DFT results

compound; space group; system; method; remark; result
the gas-phase silylation MoCp2Cl2 + SiH4 → Mo(SiH3)CpCl2 + CpH; -; -; PW6B95-D3(BJ)//ωB97X-D3(BJ); not checked against measurements; heat of reaction ΔH at 298 K 114.9 kJ/mol
HCO on Al-terminated Ni2Al3(10-11); -; -; rev-vdW-DF2; -; "closest C(ads)–Al(surf) contact 1.99 Å; closest O(ads)–Al(surf) contact 1.85 Å; C–H bond length in the adsorbate 1.10 Å; C–O bond length in the adsorbate 1.51 Å"
amorphous InGaZnO4 with 6.9 OH per nm²; -; band of the O-H stretch of OH bonded to Ga (one mode per cell) at the reacting site before the step O-H* + Si(OEt)4 → O-Si(OEt)3* + EtOH, 1.2 nm² cell; DFT (PBEsol); "not checked against measurements; one small patch, and a learned potential made the glass; rough, from few k-points"; infrared intensity per cell, sum of the two in-plane polarizations 14 km/mol
reaction ScCp2Cl* + H* → ScCp2* + HCl* on Al/Sc-terminated Al3Sc(111) precovered with 10.3 H per nm²; -; 2.03 nm² cell; r2SCAN+rVV10//rev-vdW-DF2; "the same calculation in rev-vdW-DF2 missed its lab check on clean surfaces' barriers; the saddle has no imaginary mode on a rigid slab"; activation barrier from reactants adsorbed at infinite separation 2.05 eV
partially Cl-substituted Ge(100)-(2×1):H (one H per dimer atom, 1.6 H nm⁻² exchanged for Cl); -; 1.28 nm² cell; rev-vdW-DF2//r2SCAN+rVV10; r2SCAN+rVV10 missed its lab check on level shifts; vacuum-level shift ΔE_vac from the unmodified surface, with the slab-interior potential as reference 0.56 eV
hexagonal Ru; No. 194; Ti_Ru–S_Ru defect pair, 96-site supercell, 3.26 Å apart, on lattice sites 3.79 Å apart, sharing 4 host neighbours; DFT (r2SCAN); -; "minimum S-Ru distance 2.36 Å; off-center displacement of S 0.55 Å"
α-Al2O3; R-3c; Pt on Al's site, net spin 0 μB at charge +1 and 1 μB at charge 0; DD-r2SCAN; "from an extrapolated curve; such barriers missed their lab check, and real ones can be far lower"; classical electron capture barrier at charge +1 from the configuration coordinate diagram 1.87 eV
amorphous Ga-Zn mixed oxide with a molar Ga-to-Zn ratio of 1:2; -; Zn atom (bonded to 4 O at 1.97 to 2.00 Å), defect-free, quenched sample 6; r2SCAN with semicore states; "such values missed their lab check; a learned potential made the glass"; C_Q(⁶⁷Zn) -14.2 MHz
H3O⁺-mediated hydrolytic cleavage of the Si-O linkage in Si(OH)3-OSi(CH3)3, a cluster model for a silylated oxide or low-k dielectric film, in water; -; 3 further explicit waters, etchant at 1 mol/L, associative path; ωB97M-V/SMD//B3LYP-D4; "this method missed its lab check; in ωB97M-V/SMD it lies below a neighboring minimum, so is no barrier from that side; probably too high, as the hydronium must stay beside the bond"; ΔG_TS1 vs. isolated reactants (Si–O bond making plus 2 H transfers, T = 25 °C) 80.6 kJ/mol
unpassivated clean AlSb(110) surface; -; "reaction PH2C(CH3)3(g) → PHC(CH3)3* + H* (dissociative adsorption; PHC(CH3)3 goes to the Al atom and H to the Sb atom) at two bonded surface atoms (bare Al and bare Sb), 1.61 nm² cell"; RPBE//r2SCAN+rVV10; r2SCAN+rVV10 missed its lab check on barriers; "ΔE‡ (from the adsorbed state) 1.48 eV; transition state energy with respect to the isolated reactants 0.98 eV; backward reaction barrier 0.60 eV"
inward diffusion of H at the Si-terminated hexagonal MoSi2(10-11) surface; -; 1.4 H atoms/nm², from its most stable site on the surface to that up to 2.15 Å deep; BEEF-vdW on rescaled rev-vdW-DF2 geometries; not checked against measurements; overall activation barrier E_a (not ZPE-corrected) 1.14 eV
pristine iridium (111) substrate; -; "C atom (bonded to 3 H and N; one of 4 alike) of intact adsorbed Hf(NEtMe)4, coverage 0.63 per nm²"; PBEsol ΔSCF on r2SCAN+rVV10 geometries; not checked against measurements; core-level C 1s binding-energy shift (relative to C bonded to 3 H and N in gaseous Hf(NEtMe)4, a mean over 4 such atoms, after adding the adsorbate-free surface's work function) -0.61 eV